Computed values

(11-20)-oriented ordered Ga0.5Al0.5P surface (P3m1, trigonal), 9.7 Å slab | GGA-PBE | surface energy 0.73 J/m2
PdNiGe2 (Pmn2_1, orthorhombic) | MACE-MPA-0 (machine-learned potential) | bulk modulus 119 GPa
(100)-oriented LiBiSeTe surface (Pmn2_1, orthorhombic), 4.4 Å slab | HSE06@PBE | electron affinity 3.38 eV
Bi2InSbTe6 (Cm, monoclinic) | PBE+D3(BJ) | lattice constant a 20.15 Å | lattice constant b 4.329 Å | lattice constant c 7.445 Å | density 7.324 g/cm³ | mean distance to the nearest neighbour 3.028 Å | β of the conventional cell 97.53 °
YScSi2O7 (C2, monoclinic), Al incorporated on the Si sublattice, 1 in every 6 substituted | vdW-DF-cx (remark: doubtful: it includes the strain energy of another functional's geometry) | substitution energy 2.33 eV
Fe3Ni2 (Immm) | DFT-LDA | density of states within about 0.2 eV of the Fermi level 1.166 states/eV per atom | spin polarisation near the Fermi level -5.27 % | largest spin moment on one atom 2.373 μB; vs measured: Fe0.6Ni0.4 (alloy, Fm-3m): ordered moment 2.44 μB (polycrystal, for Fe, 298 K, disordered, neutron scattering)
(11-20)-oriented B3As2Sb surface (P3m1, trigonal), 3.5 Å slab | WC | ionization energy 5.10 eV
WSeTe (P-3m1, trigonal), nanosheet, N = 3 layers | r²SCAN+D3(BJ) | mean electron mass 0.36 m_e
ordered InP0.6As0.4 (R3m, rhombohedral) | GGA-PBEsol | lowest optical phonon at the zone centre (negative if imaginary) 32.68 cm⁻¹
ordered HgS0.5Te0.5 (P-4m2, tetragonal), Br incorporated on the S sublattice, -0.5% equibiaxial strain parallel to (001), Br doping level 25% | GGA-PBE | lattice constant a 4.461 Å | lattice constant c 6.599 Å | mean distance from the doped site to its 4 nearest neighbours 3.068 Å | change in volume per atom 3.975 %
β-tin Si (I41/amd), (001) surface, 16.5 Å film | SCC-DFTB (tight binding) | surface energy 0.95 J/m2; vs measured: Si (Fd-3m): surface energy 1.23 J/m² ({111} implied)
PbSnSSe (R3m, rhombohedral), Bi incorporated on the Pb sublattice, 1 in every 7 substituted | PET-OMAD-S (machine-learned potential) | substitution energy 0.58 eV
(100)-oriented TaW surface (Cmmm, orthorhombic), 9.7 Å slab | SevenNet-0 (machine-learned potential) | surface energy 3.20 J/m2
AlIn5As6 (Cm, monoclinic) | PET-OMAD-S (machine-learned potential) | shear modulus (Hill average) 26.14 GPa | Young's modulus (Hill average) 67.69 GPa | Poisson's ratio (Hill average) 0.295 | Vickers hardness (empirical estimate) 3.947 GPa | longitudinal speed of sound in a polycrystal 4.106 km/s | transverse speed of sound in a polycrystal 2.215 km/s
PtPdGeSi (Pmc2_1, orthorhombic) | r²SCAN | volume 15.6 Å³/atom
(100)-oriented ordered AgBr0.5I0.5 surface (C2/m, monoclinic), 6.4 Å slab | GGA-PBE (remark: doubtful: the cells may differ in a second way, such as a distortion that only some of them made, so their differences needn't come from the stated change) | electron affinity 4.91 eV